First-principles data

- formation of [Sb(NH2OH)(OH)3] from [Sb(OH)3] and NH2OH in aqueous solution, ligand, in any protonation state: hydroxylamine: PBE0-D3(BJ)/SMD//B3LYP-D4 with 12 explicit outer waters (remark: not checked against measurements, and ωB97M-V/SMD's mean absolute error on binding constants is 1.8 log units) log K_eq at 25 °C 1.4
- the aqueous equilibrium [VO2Cl(OH)]⁻ + Cl⁻ + H⁺ ⇌ [VO2Cl2]⁻ + H2O: PBE0-D3(BJ)/SMD//B3LYP-D4 with 12 explicit outer waters (remark: not checked against measurements, and ωB97M-V/SMD's mean absolute error on binding constants is 1.8 log units) log K_eq at 25 °C -4.7
- complexation of aqueous Ti(OH)4(H2O)2 by C7H5NO4 to form TiO(C7H3NO4)(H2O)3 plus 2 H2O, ligand, in any protonation state: dipicolinate: PBE0-D3(BJ)/SMD//B3LYP-D4 with no outer waters (remark: not checked against measurements, and ωB97M-V/SMD's mean absolute error on binding constants is 8.1 log units) log K_eq at 25 °C 14.9
- aqueous-phase ligand substitution step [PtCl2(OH)4]²⁻ + H⁺ + Cl⁻ ⇄ [PtCl3(OH)3]²⁻ + H2O: ωB97M-V/SMD//B3LYP-D4 with 12 explicit outer waters plus a DLPNO-CCSD(T) correction found without them (remark: not checked against measurements, and ωB97M-V/SMD's mean absolute error on binding constants is 1.8 log units) log K_eq at 25 °C 7.5
- formation of [BF(OH)2(H2O)] from [B(OH)3] and HF in aqueous solution: r²SCAN-D4/SMD//B3LYP-D4 with 12 explicit outer waters (remark: not checked against measurements, and ωB97M-V/SMD's mean absolute error on binding constants is 1.8 log units) log K_eq at 25 °C 0.7
- reaction [Ge(OH)4] + C2H5NO2 ⇌ [Ge(C2H4NO2)(OH)3] + H2O in aqueous solution, ligand, in any protonation state: acetohydroxamate: DLPNO-CCSD(T)/CBS//B3LYP-D4 plus ωB97M-V/SMD solvation with no outer waters (remark: not checked against measurements, and ωB97M-V/SMD's mean absolute error on binding constants is 8.1 log units) log K_eq at 25 °C 1.6
- aqueous equilibrium [TaO(OH)3(H2O)2] + HSO3⁻ + H⁺ ⇌ [Ta(SO3)(OH)3(H2O)] + 2 H2O, ligand, in any protonation state: sulfite: DLPNO-CCSD(T)/CBS//B3LYP-D4 plus ωB97M-V/SMD solvation with no outer waters and a literature proton hydration energy (remark: not checked against measurements, and ωB97M-V/SMD's mean absolute error on binding constants is 8.1 log units) log K_eq at 25 °C 7.8
- aqueous ligand exchange reaction [Si(C2H4NO2)(OH)5]²⁻ + C2H5NO2 → [Si(C2H4NO2)2(OH)4]²⁻ + H2O, ligand, in any protonation state: glycinate: r²SCAN-D4/SMD//B3LYP-D4 with no outer waters (remark: not checked against measurements, and ωB97M-V/SMD's mean absolute error on binding constants is 8.1 log units) log K_eq at 25 °C 1.7